Calculated properties

r2SCAN + T-matrix and Boltzmann transport predicts that a Mn-on-In substitution (MnIn) in bixbyite In2O3 (site In (C2), q = +1, 3 unpaired electrons, free-carrier scattering off, N_def = 1×10²⁰/cm³) (remark: this method missed its lab check on dopants that give free carriers; leaves out scattering by the defect's spin or reorientation) has a mean phonon-defect scattering rate from the mass change alone (0.5 THz) of 0.0042 ns⁻¹, a mean phonon-defect scattering rate from the mass change alone (1 THz) of 0.064 ns⁻¹, a mean phonon-defect scattering rate from the mass change alone (1.5 THz) of 0.32 ns⁻¹, a mean phonon-defect scattering rate from the mass change alone (2 THz) of 1.0 ns⁻¹, a mean phonon-defect scattering rate from the mass change alone (3 THz) of 5.5 ns⁻¹ and a mean phonon-defect scattering rate from the mass change alone (4 THz) of 22 ns⁻¹.

HSE06 on HSE06+D3(BJ) geometries predicts that an added F atom (bonded to 2 W at 2.09 to 2.14 Å with an angle of 96°; 2.0 Å into the monolayer WSe2 from the interface) at a Se vacancy with added 2 F (charge -2; 1.2 Å into the monolayer WSe2 from the interface) in a stack of a-HfO2 on monolayer WSe2 (remark: one small model of the interface) has an intrinsic-atomic-orbital (IAO) charge of F (ground state) of -0.50 e.

transition-state theory on rev-vdW-DF2//r2SCAN+rVV10 predicts that the reaction O-H* + AlHMe2 → O-AlMe2* + H2 (first ligand exchange) on hydroxylated α-Al2O3(0001), with 15.3 bridging OH per nm² (1.37 nm² cell) (remark: r2SCAN+rVV10 missed its lab check on barriers; a higher saddle may lie on the way; other bonds change too) has a log10 of the rate constant of crossing the barrier in s⁻¹ (from the adsorbed state, 100 °C) of 8.6, a log10 of the rate constant of crossing the barrier in s⁻¹ (from the adsorbed state, 200 °C) of 9.4, a log10 of the rate constant of crossing the barrier in s⁻¹ (from the adsorbed state, 300 °C) of 10.0 and a log10 of the rate constant of crossing the barrier in s⁻¹ (from the adsorbed state, 400 °C) of 10.4.

r2SCAN predicts that an O vacancy with added 2 H near the interface of amorphous Al2O3 on amorphous SiO2 (0.5 Å into the amorphous SiO2 from interface 1) (remark: one site in one model; the passivant doesn't stay bonded at the defect; a nearby site is lower; a lower state of another sort isn't counted; not checked against measurements) has a binding energy (positive if bound) relative to 2 free H atoms (charge +1 before and after) of 4.62 eV.

RPBE ΔSCF on r2SCAN+rVV10 geometries predicts that a surface Rh atom (bonded to 9 Rh, and to C of the adsorbate; 0.1 Å above the adsorbate-free surface's top heavy atom; one of 2 alike) beside the adsorbed product of the step Cu(acac)2 → Cu(acac)* + acac* on bare Rh(111) slab (adsorbed at a surface density of 1.01 × 10¹⁴ per cm²) (remark: its lab check passed, but had no case like this; the product may have lower forms) has a core-level Rh 3d5/2 binding energy (from the Fermi level, calibrated to one measured line) of 306.96 eV and a core-level Rh 3d5/2 binding-energy shift (relative to the substrate's own line) of -0.26 eV.

LC-ωPBE-D3(BJ)/SMD//B3LYP-D4 predicts that the reaction in water in which H2O2, acting with the H3O⁺ cation, oxidizes the In–P bond of In(OH)2(H2O)-PH2 (a molecular model of InP) (+3 explicit H2O, [preassociated etchant] = 1 M, stepwise oxidation) (remark: this method missed its lab check; the metal has fewer neighbors than in many solids, so may react far more easily than its film; the metal may hold too few waters; ωB97M-V's barriers on metals are below measured ones) has a Gibbs energy barrier at 25 °C (largest rise from the reactants or any minimum reached first) of 126.1 kJ/mol and a log10 of the Eyring rate per bond in s⁻¹ (25 °C, 1 mol/L of preassociated etchant) of -9.3.

CCSD(T)//ωB97X-D3(BJ) predicts that the gas-phase dissociative ionization e⁻ + PhNMe2 → C7H8N (SMILES C[N]c1ccccc1) + CH3⁺ + 2 e⁻ (parent molecule: N,N-dimethylaniline) has a thermochemical threshold energy at 0 K of 12.77 eV.

r2SCAN gives a Ga atom (bonded to 5 O; 3.77 Å from the defect) at an O vacancy (charge +2; the missing O was bonded to 2 Ga and 1 Zn; nearest metals Ga at 1.6 Å, Ga at 2.4 Å, Zn at 2.7 Å, Ga at 3.0 Å and Ga at 3.5 Å) in amorphous oxide with a metal composition of In:Ga:Zn = 1:4:1 (remark: such values missed their lab check; a learned potential made the glass; includes a lasting rearrangement of the glass) a quadrupole coupling C_Q of ⁷¹Ga of -11.7 MHz and a field-gradient asymmetry η of 0.73.